Task: estimate the r²SCAN+U result for Bi2MgMnO6 (space group P21/c, monoclinic).
Answer: magnetization M 0.00 μ_B/atom

Q: What does r²SCAN+U give for NiO8Ru2Tl (space group C2/m, monoclinic)?
A: The magnetization M is 0.08 μ_B/atom.

Q: What does r²SCAN+rVV10 give for Cl6IrLiRb (space group P312, trigonal)?
A: The magnetization M is 0.11 μ_B/atom.

Task: estimate the r²SCAN+U result for CaO4V2 (space group P1, triclinic).
Answer: magnetization M 0.38 μ_B/atom

Task: estimate the r²SCAN+rVV10 result for Br6CsIn2Np (space group R3, rhombohedral).
Answer: magnetization M 0.40 μ_B/atom

Q: What does r²SCAN+U give for NiFe(PO4)2 (space group R3)?
A: The magnetization M is 0.00 μ_B/atom.

Q: What does DFT (r2SCAN) give for AlCe3S7V (space group P63, hexagonal)?
A: The magnetization M is 0.00 μ_B/atom.

Task: estimate the r²SCAN+U result for Co2MgO6Sb (space group R3, rhombohedral).
Answer: magnetization M 0.30 μ_B/atom

Q: What does DFT (r2SCAN) give for AsBiCu2O6 (space group Pnma, orthorhombic)?
A: The magnetization M is 0.00 μ_B/atom.

Task: estimate the r²SCAN+U result for CaCr2O8Y (space group F222, orthorhombic).
Answer: magnetization M 0.08 μ_B/atom

Q: What does r²SCAN+U give for FeVO4·H2O (space group P-1, triclinic)?
A: The magnetization M is 0.00 μ_B/atom.

Task: estimate the r²SCAN+U result for Cs2ZnV3F12 (space group R-3m).
Answer: magnetization M 0.39 μ_B/atom